compound  space group  case  functional  electron work function [eV]
tetragonal Sc$_3$TiNi$_4$  P4/mmm, No. 123  (111) facet, without spin polarization  DFT (r2SCAN)  3.47